Relaxed structures from a DFT study of interstitial Ge at the 90° Shockley partial in Si (Fd-3m)

They can include metastable forms and reference structures, such as a clean host or a free molecule. Learned potentials proposed many of the starting structures, and made any amorphous part.

The defect in the dipole's cell (GeSi576, charge -2), relaxed in r2SCAN:
577
Lattice="18.8602 -18.9094 0.0129 21.0645 18.9094 -0.0214 0 0 15.3992" pbc="T T T"
Si 19.635 -16.151 0.018
Si 21.821 -15.346 0.019
Si 21.734 -12.988 0.011
Si 17.262 -12.225 0.008
Si 23.918 -12.155 0.011
Si 17.25 -9.857 0.006
Si 23.901 -9.812 0.008
Si 19.476 -9.062 0.008
Si 19.517 -6.701 0.009
Si 26.141 -6.684 0.004
Si 15.066 -5.909 0.001
Si 21.744 -5.904 0.008
Si 28.354 -5.914 0.027
Si 34.87 -3.688 0.014
Si 15.167 -3.541 0.002
Si 21.853 -3.547 0.011
Si 3.689 -2.753 0.018
Si 17.441 -2.766 0.004
Si 24.083 -2.747 0.008
Si 17.733 -0.416 0.012
Si 24.336 -0.395 0.001
Si 36.77 -0.442 -0.003
Si 1.114 0.4 0.041
Si 19.97 0.392 -0.003
Si 20.248 2.742 0.006
Si 26.946 2.73 -0.005
Si 7.335 2.795 0.001
Si 13.736 2.892 0.016
Si 29.252 3.437 0.007
Si 22.493 3.544 0.004
Si 36.128 3.497 -0.01
Si 15.946 3.599 0.006
Si 29.334 5.824 -0.003
Si 16.011 5.933 0.007
Si 22.61 5.902 0
Si 18.223 6.702 0.001
Si 24.853 6.684 -0.001
Si 18.251 9.046 0.003
Si 24.888 9.05 -0.003
Si 13.852 9.827 0.018
Si 20.458 9.844 -0.004
Si 27.124 9.835 -0.002
Si 13.836 12.16 0.044
Si 20.43 12.198 -0.003
Si 27.103 12.209 -0.008
Si 16.047 12.901 0.002
Si 22.637 12.995 -0.007
Si 22.548 15.353 -0.006
Si 18.151 16.108 0.005
Si 28.432 -3.569 0.056
Si 3.369 -0.393 0.086
Si 7.631 0.431 0.07
Si 30.654 -2.867 0.184
Si 13.341 0.61 0.263
Si 31.284 -0.744 1.002
Si 11.13 0.618 1.256
Si 11.721 -3.432 1.802
Si 33.492 -0.692 1.821
Si 10.57 2.869 1.76
Si 16.295 -16.161 1.918
Si 18.5 -15.356 1.936
Si 18.408 -12.998 1.929
Si 25.02 -12.955 1.922
Si 13.884 -12.274 1.921
Si 20.617 -12.203 1.932
Si 13.887 -9.881 1.918
Si 20.591 -9.847 1.93
Si 27.186 -9.813 1.907
Si 9.428 -9.052 1.926
Si 16.125 -9.075 1.932
Si 29.405 -9.092 1.927
Si 22.8 -9.043 1.933
Si 29.41 -6.774 1.936
Si 16.165 -6.698 1.936
Si 22.834 -6.693 1.932
Si 9.436 -6.645 1.92
Si 18.41 -5.916 1.935
Si 25.049 -5.907 1.927
Si 11.687 -5.833 1.862
Si 18.516 -3.552 1.941
Si 25.139 -3.556 1.931
Si 4.84 -3.529 1.946
Si 20.765 -2.757 1.934
Si 14.057 -2.708 1.906
Si 20.999 -0.402 1.94
Si 27.579 -0.434 1.906
Si 23.245 0.403 1.915
Si 37.755 0.396 1.929
Si 16.957 2.746 1.934
Si 4.072 2.764 1.934
Si 23.583 2.75 1.932
Si 32.709 3.346 1.9
Si 19.181 3.54 1.933
Si 25.866 3.519 1.938
Si 6.222 3.612 1.906
Si 12.704 3.73 1.92
Si 32.715 5.767 1.898
Si 19.292 5.894 1.928
Si 25.967 5.888 1.925
Si 12.729 6.038 1.929
Si 28.234 6.639 1.933
Si 14.946 6.732 1.931
Si 21.514 6.696 1.924
Si 8.337 6.774 1.862
Si 28.258 9.035 1.921
Si 14.956 9.059 1.939
Si 21.554 9.055 1.925
Si 17.162 9.825 1.935
Si 23.778 9.85 1.92
Si 17.137 12.16 1.94
Si 23.759 12.214 1.921
Si 19.325 12.973 1.929
Si 25.981 13.015 1.918
Si 19.243 15.321 1.93
Si 21.42 16.141 1.923
Si 21.117 18.502 1.935
Si 31.616 -6.047 2.027
Si 33.821 -2.988 1.972
Si 27.354 -2.786 1.961
Si 7.064 -2.703 1.953
Si 14.523 -0.378 2.007
Si 4.491 0.419 2.006
Si 16.739 0.392 1.959
Si 30.362 2.625 1.96
Si 31.624 -3.733 2.095
Si 6.801 -0.336 2.108
Si 29.771 0.33 2.345
Si 11.231 -0.344 3.462
Si 34.391 0.328 3.744
Si 9.462 3.688 3.696
Si 15.057 -13.024 3.845
Si 10.543 -9.885 3.846
Si 26.086 -9.065 3.84
Si 12.772 -9.045 3.835
Si 12.791 -6.644 3.818
Si 10.662 -2.652 3.75
Si 24.286 -0.401 3.839
Si 36.661 -0.424 3.82
Si 26.512 0.364 3.812
Si 33.987 2.683 3.806
Si 13.675 2.781 3.828
Si 36.206 3.518 3.825
Si 22.614 5.91 3.848
Si 9.445 6.012 3.764
Si 31.603 6.618 3.828
Si 24.858 6.7 3.843
Si 24.903 9.072 3.842
Si 27.144 9.872 3.836
Si 27.146 12.261 3.836
Si 22.627 12.987 3.846
Si 22.535 15.344 3.847
Si 19.634 -16.148 3.865
Si 21.821 -15.343 3.868
Si 21.726 -12.992 3.859
Si 17.279 -12.223 3.855
Si 23.918 -12.192 3.856
Si 17.257 -9.858 3.853
Si 23.887 -9.849 3.855
Si 19.482 -9.066 3.856
Si 19.52 -6.706 3.856
Si 26.095 -6.737 3.852
Si 28.311 -6.035 3.855
Si 15.052 -5.881 3.86
Si 21.744 -5.907 3.856
Si 8.326 -5.806 3.854
Si 28.337 -3.727 3.864
Si 34.869 -3.665 3.92
Si 21.848 -3.552 3.855
Si 15.125 -3.503 3.869
Si 8.315 -3.39 3.85
Si 3.666 -2.758 3.863
Si 17.417 -2.752 3.868
Si 24.073 -2.757 3.852
Si 3.346 -0.398 3.877
Si 17.696 -0.401 3.93
Si 1.115 0.406 3.863
Si 13.427 0.422 3.901
Si 19.955 0.394 3.89
Si 20.249 2.744 3.86
Si 26.971 2.7 3.87
Si 7.289 2.896 3.858
Si 29.315 3.42 3.916
Si 15.893 3.544 3.854
Si 22.493 3.548 3.852
Si 29.344 5.821 3.878
Si 15.989 5.893 3.854
Si 18.204 6.675 3.854
Si 11.638 6.773 3.852
Si 18.241 9.023 3.857
Si 11.639 9.091 3.859
Si 13.866 9.791 3.879
Si 20.447 9.832 3.852
Si 13.863 12.107 3.91
Si 20.423 12.186 3.854
Si 16.048 12.913 3.883
Si 18.144 16.128 3.854
Si 30.48 -2.879 3.999
Si 7.709 0.608 4.123
Si 29.875 -0.632 4.51
Si 9.909 0.61 5.125
Si 27.689 -0.607 5.573
Si 10.44 2.855 5.629
Si 11.712 -3.441 5.736
Si 33.481 -0.439 5.717
Si 8.35 6.753 5.715
Si 16.292 -16.164 5.788
Si 18.499 -15.362 5.793
Si 18.405 -13.003 5.787
Si 25.016 -12.941 5.796
Si 13.935 -12.22 5.773
Si 20.614 -12.211 5.787
Si 20.583 -9.855 5.785
Si 13.911 -9.843 5.762
Si 27.192 -9.824 5.761
Si 9.428 -9.053 5.773
Si 16.146 -9.057 5.777
Si 22.791 -9.059 5.781
Si 29.399 -9.063 5.794
Si 9.435 -6.651 5.776
Si 16.18 -6.69 5.776
Si 22.817 -6.713 5.783
Si 29.403 -6.742 5.801
Si 31.616 -6.019 5.826
Si 18.424 -5.912 5.781
Si 25.028 -5.939 5.778
Si 11.683 -5.839 5.757
Si 18.531 -3.554 5.781
Si 25.09 -3.603 5.782
Si 4.825 -3.54 5.777
Si 27.301 -2.895 5.772
Si 20.779 -2.755 5.782
Si 33.722 -2.811 5.784
Si 7.035 -2.705 5.768
Si 14.018 -2.702 5.819
Si 21.047 -0.404 5.792
Si 4.328 0.412 5.827
Si 23.279 0.405 5.776
Si 37.728 0.391 5.754
Si 16.938 2.743 5.786
Si 30.626 2.682 5.824
Si 4.07 2.775 5.784
Si 23.581 2.755 5.774
Si 19.17 3.532 5.78
Si 25.855 3.532 5.768
Si 32.857 3.492 5.764
Si 6.227 3.633 5.801
Si 12.651 3.585 5.757
Si 12.697 5.931 5.766
Si 19.287 5.888 5.779
Si 25.961 5.9 5.766
Si 32.778 5.868 5.754
Si 14.917 6.674 5.783
Si 21.51 6.69 5.773
Si 28.216 6.68 5.766
Si 14.947 9.006 5.795
Si 21.552 9.049 5.774
Si 28.25 9.062 5.762
Si 17.153 9.796 5.786
Si 23.774 9.845 5.767
Si 17.14 12.135 5.794
Si 23.753 12.207 5.767
Si 19.319 12.979 5.778
Si 25.971 13.01 5.757
Si 19.243 15.337 5.781
Si 21.425 16.146 5.776
Si 21.128 18.511 5.769
Si 31.592 -3.699 5.862
Si 6.534 -0.37 5.883
Si 16.574 0.4 5.856
Si 14.255 -0.339 5.951
Si 31.289 0.376 6.01
Si 9.816 -0.372 7.309
Si 10.413 -2.681 7.594
Si 24.423 -0.399 7.645
Si 26.73 0.343 7.569
Si 9.457 3.681 7.588
Si 9.435 6.004 7.644
Si 19.63 -16.151 7.725
Si 21.819 -15.347 7.723
Si 15.058 -13.014 7.709
Si 21.731 -12.99 7.715
Si 17.28 -12.214 7.714
Si 23.916 -12.158 7.713
Si 10.545 -9.872 7.701
Si 17.257 -9.847 7.71
Si 23.896 -9.816 7.71
Si 12.782 -9.062 7.69
Si 19.483 -9.057 7.711
Si 26.103 -9.032 7.687
Si 12.815 -6.676 7.67
Si 19.521 -6.696 7.713
Si 26.131 -6.693 7.703
Si 8.262 -5.88 7.699
Si 15.071 -5.904 7.704
Si 21.749 -5.902 7.711
Si 28.344 -5.929 7.723
Si 28.396 -3.588 7.724
Si 34.826 -3.626 7.695
Si 8.191 -3.507 7.694
Si 15.17 -3.538 7.705
Si 21.855 -3.542 7.712
Si 3.69 -2.751 7.721
Si 17.445 -2.764 7.709
Si 24.087 -2.745 7.705
Si 17.736 -0.414 7.718
Si 36.71 -0.413 7.696
Si 34.478 0.333 7.677
Si 1.105 0.4 7.746
Si 19.976 0.39 7.706
Si 20.245 2.74 7.704
Si 27.002 2.706 7.652
Si 33.996 2.68 7.706
Si 7.333 2.795 7.702
Si 13.734 2.892 7.719
Si 22.488 3.543 7.697
Si 29.312 3.461 7.672
Si 36.207 3.527 7.704
Si 15.944 3.598 7.711
Si 16.011 5.931 7.714
Si 22.606 5.902 7.696
Si 29.344 5.852 7.668
Si 31.603 6.635 7.677
Si 11.639 6.749 7.686
Si 18.223 6.697 7.706
Si 24.847 6.689 7.69
Si 18.253 9.04 7.711
Si 11.64 9.073 7.697
Si 24.887 9.056 7.691
Si 13.859 9.8 7.711
Si 20.457 9.846 7.701
Si 27.115 9.859 7.68
Si 13.848 12.123 7.729
Si 20.43 12.202 7.703
Si 27.099 12.226 7.682
Si 16.031 12.942 7.695
Si 22.637 12.998 7.697
Si 22.55 15.356 7.701
Si 18.123 16.133 7.694
Si 30.615 -2.873 7.805
Si 3.364 -0.392 7.788
Si 7.633 0.432 7.771
Si 13.34 0.61 7.966
Si 31.135 -0.598 8.124
Si 11.129 0.618 8.959
Si 11.723 -3.429 9.503
Si 33.239 -0.596 9.465
Si 10.57 2.87 9.461
Si 18.41 -12.997 9.64
Si 25.02 -12.953 9.625
Si 13.883 -12.274 9.633
Si 20.619 -12.2 9.638
Si 13.887 -9.878 9.625
Si 20.595 -9.843 9.634
Si 27.184 -9.809 9.611
Si 16.126 -9.073 9.637
Si 29.397 -9.075 9.635
Si 9.427 -9.038 9.624
Si 22.804 -9.037 9.637
Si 29.4 -6.752 9.647
Si 16.168 -6.696 9.641
Si 22.843 -6.686 9.636
Si 9.436 -6.636 9.618
Si 18.416 -5.913 9.64
Si 25.059 -5.894 9.63
Si 11.689 -5.828 9.564
Si 4.842 -3.529 9.648
Si 18.526 -3.549 9.646
Si 25.153 -3.542 9.63
Si 33.754 -2.884 9.628
Si 20.78 -2.754 9.641
Si 27.37 -2.765 9.647
Si 14.058 -2.707 9.608
Si 21.051 -0.402 9.629
Si 27.611 -0.415 9.59
Si 23.324 0.393 9.588
Si 37.716 0.392 9.638
Si 16.959 2.747 9.638
Si 23.596 2.747 9.607
Si 30.337 2.684 9.643
Si 4.071 2.764 9.637
Si 32.701 3.366 9.612
Si 19.184 3.537 9.633
Si 25.874 3.51 9.588
Si 6.221 3.614 9.607
Si 12.703 3.731 9.623
Si 32.706 5.784 9.605
Si 19.294 5.891 9.63
Si 25.97 5.887 9.599
Si 12.729 6.039 9.632
Si 14.945 6.737 9.637
Si 21.516 6.694 9.624
Si 28.218 6.694 9.586
Si 8.336 6.777 9.565
Si 14.954 9.064 9.647
Si 21.556 9.053 9.624
Si 28.247 9.072 9.594
Si 17.157 9.837 9.628
Si 23.779 9.85 9.619
Si 17.127 12.177 9.626
Si 23.76 12.214 9.622
Si 19.315 12.988 9.625
Si 25.982 13.015 9.618
Si 19.22 15.339 9.625
Si 21.405 16.145 9.62
Si 21.089 18.504 9.631
Si 16.297 -16.162 9.654
Si 18.501 -15.354 9.65
Si 31.616 -6.063 9.679
Si 31.622 -3.764 9.699
Si 7.065 -2.703 9.654
Si 14.524 -0.378 9.709
Si 4.49 0.419 9.707
Si 16.741 0.393 9.663
Si 29.803 0.37 9.686
Si 6.8 -0.336 9.808
Si 11.231 -0.344 11.163
Si 34.26 0.282 11.439
Si 9.463 3.69 11.396
Si 10.54 -9.874 11.545
Si 12.769 -9.042 11.54
Si 26.103 -9.029 11.543
Si 12.793 -6.642 11.519
Si 10.662 -2.652 11.451
Si 24.347 -0.387 11.542
Si 31.034 -0.414 11.455
Si 36.597 -0.405 11.532
Si 26.584 0.399 11.529
Si 33.907 2.641 11.536
Si 26.946 2.746 11.54
Si 13.677 2.78 11.527
Si 22.508 3.541 11.54
Si 36.148 3.482 11.549
Si 29.222 3.569 11.535
Si 22.622 5.904 11.543
Si 29.316 5.921 11.517
Si 9.446 6.015 11.465
Si 31.59 6.64 11.527
Si 24.866 6.691 11.532
Si 18.24 9.028 11.548
Si 24.907 9.065 11.537
Si 20.447 9.834 11.548
Si 27.146 9.868 11.536
Si 20.42 12.189 11.546
Si 27.147 12.257 11.537
Si 22.625 12.987 11.544
Si 22.528 15.344 11.542
Si 18.121 16.153 11.547
Si 19.636 -16.146 11.574
Si 21.823 -15.337 11.572
Si 15.036 -13.052 11.558
Si 21.733 -12.984 11.563
Si 17.262 -12.236 11.561
Si 23.925 -12.177 11.558
Si 17.252 -9.867 11.558
Si 23.902 -9.829 11.558
Si 19.479 -9.068 11.559
Si 19.526 -6.705 11.559
Si 26.132 -6.69 11.556
Si 15.053 -5.879 11.562
Si 21.753 -5.9 11.56
Si 28.342 -5.929 11.567
Si 8.325 -5.806 11.556
Si 28.396 -3.593 11.573
Si 34.836 -3.627 11.57
Si 15.129 -3.502 11.569
Si 21.873 -3.544 11.562
Si 8.315 -3.391 11.551
Si 3.662 -2.762 11.562
Si 17.421 -2.751 11.568
Ge 30.611 -2.766 11.609
Si 24.107 -2.742 11.563
Si 3.339 -0.401 11.572
Si 17.714 -0.401 11.624
Si 1.107 0.405 11.555
Si 13.426 0.422 11.601
Si 19.98 0.391 11.576
Si 20.261 2.742 11.555
Si 7.291 2.897 11.558
Si 15.894 3.548 11.557
Si 15.989 5.899 11.558
Si 18.205 6.679 11.551
Si 11.638 6.781 11.553
Si 11.638 9.102 11.56
Si 13.857 9.825 11.579
Si 13.845 12.149 11.607
Si 16.033 12.945 11.556
Si 7.709 0.608 11.823
Si 9.909 0.611 12.825
Si 29.802 0.396 13.225
Si 10.441 2.856 13.328
Si 11.712 -3.442 13.436
Si 37.731 0.385 13.441
Si 30.324 2.692 13.426
Si 32.724 5.794 13.438
Si 8.353 6.761 13.414
Si 16.272 -16.173 13.499
Si 18.483 -15.367 13.496
Si 18.403 -13.007 13.487
Si 25.02 -12.936 13.495
Si 13.885 -12.259 13.473
Si 20.613 -12.206 13.487
Si 13.893 -9.873 13.463
Si 20.591 -9.848 13.485
Si 27.197 -9.814 13.459
Si 9.425 -9.056 13.476
Si 16.129 -9.072 13.477
Si 22.801 -9.042 13.481
Si 29.4 -9.043 13.49
Si 9.434 -6.654 13.478
Si 16.175 -6.701 13.475
Si 22.841 -6.69 13.485
Si 29.406 -6.716 13.499
Si 31.605 -5.965 13.538
Si 18.419 -5.917 13.48
Si 25.056 -5.894 13.482
Si 11.681 -5.84 13.457
Si 18.533 -3.558 13.479
Si 4.824 -3.548 13.477
Si 25.163 -3.547 13.494
Si 33.781 -2.867 13.516
Si 20.782 -2.756 13.48
Si 27.387 -2.782 13.509
Si 7.033 -2.707 13.467
Si 14.017 -2.702 13.517
Si 33.433 -0.55 13.465
Si 21.056 -0.405 13.487
Si 27.627 -0.44 13.457
Si 4.326 0.412 13.522
Si 16.58 0.4 13.547
Si 23.289 0.405 13.471
Si 16.946 2.742 13.483
Si 4.074 2.776 13.483
Si 23.581 2.756 13.476
Si 32.671 3.365 13.459
Si 19.179 3.532 13.476
Si 25.847 3.539 13.469
Si 6.23 3.637 13.5
Si 12.653 3.586 13.454
Si 12.699 5.932 13.461
Si 19.291 5.891 13.475
Si 25.961 5.903 13.468
Si 14.913 6.692 13.482
Si 21.518 6.686 13.469
Si 28.218 6.672 13.473
Si 14.938 9.03 13.495
Si 21.555 9.046 13.47
Si 28.249 9.054 13.469
Si 17.149 9.805 13.473
Si 23.779 9.837 13.465
Si 17.132 12.144 13.469
Si 23.753 12.201 13.464
Si 19.316 12.978 13.47
Si 25.974 12.998 13.462
Si 19.232 15.332 13.464
Si 21.416 16.146 13.47
Si 21.129 18.512 13.465
Si 31.618 -3.637 13.584
Si 6.532 -0.372 13.58
Si 14.259 -0.339 13.647
Si 31.653 0.52 14.555
Si 9.814 -0.373 15.008
Si 10.412 -2.683 15.292
Si 9.459 3.681 15.286
Si 9.437 6.005 15.34
Si 15.04 -13.039 15.396
Si 10.54 -9.894 15.4
Si 12.773 -9.072 15.386
Si 26.107 -9.025 15.385
Si 12.811 -6.684 15.367
Si 8.261 -5.885 15.401
Si 8.189 -3.511 15.394
Si 34.552 0.277 15.359
Si 26.584 0.389 15.37
Si 33.888 2.578 15.364
Si 31.594 6.609 15.372
Si 11.641 6.749 15.38
Si 11.642 9.072 15.386
